Calculated properties

Formula & Space group & Functional & Atomic volume [Å³/atom] \\
\hline
monoclinic C$_{13}$H$_{12}$N$_4$O$_2$ & P2$_1$/m, #11 & r2SCAN+rVV10 & 9.4 \\